{"formula": "MnTlP", "sg": "P4/nmm", "xc": "r2SCAN linear response", "paramagnetic Curie temperature θp from linear-response theory [K]": -1965}
{"formula": "orthorhombic SrCuO2", "case": "transition: Néel", "xc": "r2SCAN linear response", "paramagnetic Curie temperature θp from linear-response theory [K]": -370, "energy width of the spin-wave dispersion from a linear-response (LR) calculation [meV]": 474, "magnon velocity vm calculated by the linear-response method [km/s]": 259.0}